Calculated properties

P incorporated on the Ge sublattice neighboring Sb incorporated on the Si sublattice in zincblende SiGe (No. 216) (an ordered alloy, charge +1, spin 1/2, about C3v symmetry, nucleus: Si with 4 Ge at 2.38 to 2.40 Å, 6.44 Å from the atom with the most spin, mean of 3 alike) was studied in r2SCAN on HSE06 geometries, where its integrated spin magnetization in the atom's Voronoi volume equals 0.019 electrons. Within r2SCAN on HSE06 geometries, Ca incorporated on the Zr sublattice neighboring Ta incorporated on the Zr sublattice in monoclinic ZrO2 (charge 0, spin 1/2, about C1 symmetry, nucleus: Ta with 7 O at 1.85 to 2.27 Å, part of the defect, 4.4 Å from the atom with the most spin) (remark: this charge is never the stable one) is found to have an integrated spin magnetization in the atom's Voronoi volume of 0.000 electrons. Ag incorporated on the Zn sublattice neighboring Sn incorporated on the Zn sublattice in zinc oxide (ZnO) (charge +2, spin 1/2, about C1 symmetry, nucleus: Zn with 4 O at 1.94 to 2.00 Å, 3.05 Å from the atom with the most spin) was studied in DD-PBE0 on HSE06 geometries, where its integrated spin magnetization in the atom's Voronoi volume equals 0.009 electrons. Within PBEsol on HSE06 geometries, F incorporated on the O sublattice neighboring an O vacancy in ferroelectric orthorhombic HfO2 (charge 0, spin 1/2, on the O site with 3 Hf at a mean 2.10 Å and the O site with 4 Hf at a mean 2.18 Å, about C1 symmetry, nucleus: Hf with 7 O at 2.03 to 2.26 Å, 5.9 Å from the atom with the most spin) (remark: the electron may be partly the host's own) is found to have an integrated spin magnetization in the atom's Voronoi volume of 0.004 electrons. Within DD-PBE0 on HSE06 geometries, Zn incorporated on the Ga sublattice neighboring a H interstitial in gallium phosphide (GaP) (charge -1, spin 1/2, about Cs symmetry, nucleus: P with 1 H at 1.51 Å, 3 Ga at 2.34 to 2.58 Å and 1 Zn at 2.42 Å, 2.58 Å from the atom with the most spin) (remark: this charge is never the stable one) is found to have an integrated spin magnetization in the atom's Voronoi volume of 0.100 electrons. Ga on the As site neighboring S incorporated on the As sublattice in gallium arsenide (GaAs) (charge 0, spin 1/2, about C1 symmetry, nucleus: Ga with 1 Ga at 2.38 Å, 2 As at 2.47 to 2.49 Å and 1 S at 2.52 Å, 2.38 Å from the atom with the most spin) was studied in PBEsol on HSE06 geometries (remark: sensitive to the k-mesh), where its integrated spin magnetization in the atom's Voronoi volume equals 0.016 electrons. Hf on In's site next to a vacancy of In in bixbyite In2O3 (Ia-3) (charge -1, spin 1/2, on the In site with 6 O at a mean 2.18 Å and the In site with 6 O at a mean 2.19 Å, about C1 symmetry, nucleus: O with 4 In at 2.16 to 2.22 Å, 2.66 Å from the atom with the most spin) was studied in r2SCAN on HSE06 geometries (remark: this charge is never the stable one), where its integrated spin magnetization in the atom's Voronoi volume equals 0.074 electrons. Mg incorporated on the Hf sublattice neighboring an O vacancy in hafnium zirconium oxide (HfZrO4) (No. 7) (polar orthorhombic phase, Hf and Zr in alternate (001) planes, charge +1, spin 1/2, on the O site with 2 Hf and 1 Zr at a mean 2.11 Å, about C1 symmetry, nucleus: Hf with 7 O at 2.03 to 2.28 Å, 3.16 Å from the atom with the most spin) was studied in PBEsol on HSE06 geometries (remark: this charge is never the stable one), where its integrated spin magnetization in the atom's Voronoi volume equals -0.004 electrons. Within HSE, Ga incorporated on the Si sublattice neighboring a F interstitial in 4H-SiC (4H polytype, charge -1, spin 1/2, on the hexagonal site of Si, about C1 symmetry, nucleus: Si with 4 C at 1.83 to 1.89 Å, 1.83 Å from the atom with the most spin, mean of 2 alike) (remark: this charge is never the stable one) is found to have an integrated spin magnetization in the atom's Voronoi volume of 0.011 electrons, a s contribution to the site's PAW-sphere spin magnetisation of -0.003 electrons, a PAW-sphere p spin population of the atom of -0.007 electrons and a d-orbital spin population in the atom's PAW sphere of 0.013 electrons. Within HSE, Mo on Sn's site in rutile SnO2 (P42/mnm) (charge 0, spin 1, about C2h symmetry, nucleus: Sn with 6 O at 2.06 to 2.07 Å, 3.72 Å from the atom with the most spin, mean of 2 alike) is found to have an integrated spin magnetization in the atom's Voronoi volume of 0.004 electrons, a s contribution to the site's PAW-sphere spin magnetisation of 0.004 electrons, a PAW-sphere p spin population of the atom of 0.002 electrons and a d-orbital spin population in the atom's PAW sphere of 0.001 electrons. Within DD-PBE0 on HSE06 geometries, an Y vacancy neighboring a H interstitial in cubic Y2O3 (No. 206) (charge -1, spin 1/2, on the Y site with 6 O at a mean 2.28 Å, about C1 symmetry, nucleus: Y with 6 O at 2.21 to 2.35 Å, 2.34 Å from the atom with the most spin) (remark: this charge is never the stable one) is found to have an integrated spin magnetization in the atom's Voronoi volume of -0.007 electrons. Fe incorporated on the La sublattice in hexagonal La2O3 (No. 164) (charge +2, spin 7/2, about Cs symmetry, nucleus: Fe with 4 O at 1.91 Å, part of the defect and with the most spin) was studied in r2SCAN on HSE06 geometries, where its integrated spin magnetization in the atom's Voronoi volume equals 4.073 electrons.